compound; case; functional; remark; energy required to break the bond at T = 0 K [eV]
reaction IrOBr4(g) → IrOBr3(g) + Br(g); -; r2SCAN-D4//ωB97X-D3(BJ); not checked against measurements; 1.26
gas-phase dissociation MeNH2 → CH3 + NH2; parent molecule: methylamine; CCSD(T)//ωB97X-D3(BJ); not checked against measurements; 3.52
reaction WF3Cl3(g) → WF2Cl3(g) + F(g); -; ωB97M-V//ωB97X-D3(BJ); not checked against measurements; 3.93
removal of OH from gaseous BH(OH)2 to leave BH(OH); -; r2SCAN-D4//ωB97X-D3(BJ); not checked against measurements; 6.13
removal of CF3 from gaseous CF3CH2CHF2 to leave CHF2CH2; parent molecule: 1,1,1,3,3-pentafluoropropane; B2GP-PLYP-D3(BJ)//ωB97X-D3(BJ); not checked against measurements; 4.13
reaction InCl3(AsH3)(g) → InCl2(AsH3)(g) + Cl(g); -; ωB97M-V//ωB97X-D3(BJ); not checked against measurements; 3.91
the gas-phase dissociation TiH3Cl → TiH3 + Cl; -; B2GP-PLYP-D3(BJ)//ωB97X-D3(BJ); not checked against measurements; 4.49
the gas-phase dissociation WOCl4(NHMe2) → WOCl4 + HNMe2; -; r2SCAN-D4//ωB97X-D3(BJ); not checked against measurements; 0.99